tetragonal Mg₂P₄SiSn (I4̄) was studied in HSE06, where its calculated smallest direct gap equals 2.34 eV.